Within HSE06, Mn on C's site in 3C-SiC (F-43m) (remark: this method missed its lab check on levels) is found to have a PL band width W(300 K) for hole capture by the +1 state of 0.51 eV.
a random fcc Cu0.917Si0.083 alloy was studied in r2SCAN, where its average net Bader charge of Cu equals -0.01 e and its average net Bader charge of Si equals 0.09 e.
Within a mean-field microkinetic model on optB88-vdW//rev-vdW-DF2 (worse than guessing on published processes), thermal ALD of CuAl2 on Al-terminated θ-CuAl2(001) from Cu(acac)2, then AlI3, then H2 (doses: 10 Pa for 2 s then 100 Pa for 10 s then 100 Pa for 10 s, with 5 s purges, acac: acetylacetonate) (remark: this model missed its lab check; the precursor already loosens a ligand as it lands; the model has no sink for the precursor's carbon, so any that stays limits growth; saturation is unsure, as dense layers rebuild the surface; no growth of CuAl2, with solid Al2O3 favoured; that may be false, as this functional puts deposition too far uphill; not yet steady) is found to have a net Al atom uptake per ALD cycle at 100 °C of -0.014 atoms/nm², a net Cu atom uptake per ALD cycle at 100 °C of 0.00 atoms/nm², a net Al atom uptake per ALD cycle at 200 °C of -0.0071 atoms/nm², a net Cu atom uptake per ALD cycle at 200 °C of 0.00 atoms/nm², a net Al atom uptake per ALD cycle at 300 °C of -0.083 atoms/nm² and a net Cu atom uptake per ALD cycle at 300 °C of -0.030 atoms/nm².
gaseous SnCl3(OCH2CF3) (name: trichloro(2,2,2-trifluoroethoxo)tin) was studied in ωB97M-V without VV10//ωB97X-D3(BJ) (remark: not checked against measurements), where its mean static electronic polarisability equals 16.0 Å^3.
the reaction AlH(CH3)2* + TaI5* → AlH(CH3)2I* + TaI4* on the Al-terminated Al3Ta(110) surface was studied in harmonic transition-state theory on r2SCAN+rVV10//rev-vdW-DF2 (remark: the same calculation in rev-vdW-DF2 missed its lab check on barriers; only an estimate, as no saddle converged), where its log10 k_fwd (s⁻¹ per site, unit coverages) at 200 °C equals 4.6, its log10 k_fwd (s⁻¹ per site, unit coverages) at 300 °C equals 6.0, its log10 k_fwd (s⁻¹ per site, unit coverages) at 400 °C equals 6.9 and its log₁₀(k_−1/s⁻¹), reverse step, per site with θ = 1 for each reacting adsorbate, T = 300 °C equals -1.5.
Tricarbonyl(1,3-cyclohexadiene)ruthenium adsorbed on a full inhibitor layer of butanal (bound by butanal → C4H7O* + ½ H2; 3.8 per nm²), less one molecule per cell, on bare Ru(0001) (1.57 nm² cell) was studied in r2SCAN+rVV10 (remark: it binds more strongly between the inhibitors; the inhibitors move aside, over an unknown barrier), where its nearest-neighbor distance from the molecule's O to surface Ru equals 2.30 angstrom, its z-position of the precursor Ru relative to the top heavy atom of the undisturbed layer equals 0.8 angstrom and its Bader net charge of the adsorbate equals -0.04 e.
Within B3LYP-D4/C-PCM, the second transition state in the aqueous cleavage of the Sn-O bond of Sn(CH3)(OH)2-OSn(OH)2CH3 (a cluster model of a tin-oxo resist) by HO2⁻ (keeping its O-O bond) (3 further explicit waters, etchant at 1 mol/L, a path on which the metal first binds the new group; at this point: 2 H transfers) is found to have a Sn(central)–O(leaving) bond length of 2.022 angstrom and a magnitude of the imaginary vibrational frequency of 830 cm⁻¹.
The initial uptake of SiH3Cl with no inhibitor on Si(100)-(2×1):H with one H per dimer atom versus amorphous SiO2 with 4.1 OH nm⁻² (precursor pressure of 10 Pa) was studied in transition-state theory on rev-vdW-DF2//r2SCAN+rVV10 (no better than guessing on published processes) (remark: this method missed its lab check on sticking probabilities; first steps on ideal surfaces, not a film's selectivity; one patch of a glass that a learned potential made; the slab has a lower form; this approach missed its lab check on selectivity), where its decadic logarithm of the rate of uptake on H-terminated Si normalised to that on SiO2 (400 °C) equals -5.4, its decadic logarithm of the rate of uptake on H-terminated Si normalised to that on SiO2 (500 °C) equals -4.5 and its decadic logarithm of the rate of uptake on H-terminated Si normalised to that on SiO2 (600 °C) equals -3.8.